conversion of surface-bound SiC(CH3)(NCH3)2 to Me-amd and atomic silicon adsorbates on nickel (111), Me-amd: N,N'-dimethylacetamidinate by rev-vdW-DF2 (remark: the saddle has no imaginary mode on a rigid slab) → C-Si distance in the transition state (breaking bond) 2.29 Å, net Bader charge on the adsorbate in the transition state -0.19 e, zero-point correction to the forward barrier -0.02 eV